First-principles data

Interstitial Cl in B-Ta2O5 (space group C2/c) was studied in r²SCAN, where its QTAIM charge of the Cl atom with the defect in the +1 charge state equals 0.21 e and its QTAIM charge of the Cl atom with the defect in the -1 charge state equals -0.59 e.
Cl at an interstitial site (Clᵢ) in alpha-aluminum(III) oxide (space group R-3c) was studied in r²SCAN (remark: the guest may have taken a host atom's site), where its QTAIM charge of the Cl atom with the defect in the +1 charge state equals -0.94 e and its QTAIM charge of the Cl atom with the defect in the -1 charge state equals -0.96 e.
Within r²SCAN, Cl at an interstitial site (Clᵢ) in Dy₂O₃ (dysprosium sesquioxide) (space group Ia-3) (remark: the guest may have taken a host atom's site) is found to have a QTAIM charge of the Cl atom with the defect in the 0 charge state of -0.74 e and a QTAIM charge of the Cl atom with the defect in the -1 charge state of -0.74 e.
Within r2SCAN+rVV10, a Cl atom occupying a Se lattice site (Cl_Se) in AsGeSe (space group Pnna) is found to have a QTAIM charge of the Cl atom with the defect in the +1 charge state of -0.52 e, a QTAIM charge of the Cl atom with the defect in the 0 charge state of -0.56 e and a QTAIM charge of the Cl atom with the defect in the -1 charge state of -0.57 e.
Within r²SCAN, Cl at an interstitial site (Clᵢ) in corundum-type gallium sesquioxide (remark: the guest may have taken a host atom's site) is found to have a QTAIM charge of the Cl atom with the defect in the -1 charge state of -0.65 e.
Within r²SCAN, interstitial Cl in diamond-cubic Ge (space group Fd-3m) is found to have a QTAIM charge of the Cl atom with the defect in the +1 charge state of -0.64 e.